Calculated properties

DFT (PBEsol) predicts that Ga$_{2}$Al$_{3}$P$_{3}$Sb$_{2}$ (#160) (remark: without LO-TO splitting) has a top zone-centre optical mode of 429 cm^-1.